DFT results

| Formula | Symmetry | Case | Method | Calculated band gap [eV] |
|---|---|---|---|---|
| ZnCd5Te6 | P31m | -2% biaxial strain in the (0001) plane | HSEsol | 1.41 |